compound	symmetry	system	functional	remark	calculated band gap [eV]	experiment
claudetite (arsenic trioxide)	P21/c	geometry optimized at the r²SCAN+rVV10 level	evGW0	-	6.23	band gap 4.0 eV (monoclinic)
tetragonal barium tungstate	-	-	optB86b-vdW	-	4.68	-
YAlO3 (yttrium orthoaluminate)	Pnma	-	HSE06+D3	-	7.49	-
CdSmCsSe3	Cmcm	-	LDA	4f levels left out	1.95	band gap 2.45 eV (single crystal, (001) face)